At the HSE06 on r²SCAN geometries level, an In atom (neighbours O at 2.12, 2.12, 2.16, 2.20 and 2.20 Å; nearest metal Zn at 2.98 Å; 5.64 Å from the defect) at an O vacancy holding one H (charge 0; as H on metal; the missing O was bonded to 2 Ga and 1 Zn; nearest metals Zn at 1.7 Å, Ga at 1.7 Å, Ga at 2.7 Å, Ga at 3.6 Å and In at 3.8 Å) in low-density amorphous InGaZnO4 (4.75 g/cm³) (remark: not checked against measurements; a learned potential made the glass; it may ionize in a larger cell; this method's Ga and In couplings were 30 to 70% too small in two measured radicals; the isotropic part lacks core polarization; this form is never the stable one in HSE06) shows an isotropic hyperfine constant A_iso of ¹¹⁵In of 483 MHz, a ¹¹⁵In hyperfine coupling tensor principal component (smallest in magnitude) of 465 MHz, a ¹¹⁵In hyperfine interaction along the principal axis of second-strongest coupling of 466 MHz and a principal hyperfine parameter Aii of ¹¹⁵In (largest in magnitude) of 517 MHz.